| formula | symmetry | system | theory | result | experiment |
|---|---|---|---|---|---|
| rhombohedral CdInAlS4 | R3m, no. 160 | two-dimensional structure, 2 monolayers | r²SCAN+D3(BJ) | calculated VBM–CBM gap 1.31 eV | bulk CdInAlS4 (hexagonal): band gap = 3.2 eV |
| LiFeO2 | R-3m | - | rigid-ion Morse (force field) | atomic volume 8.6 A^3/atom | - |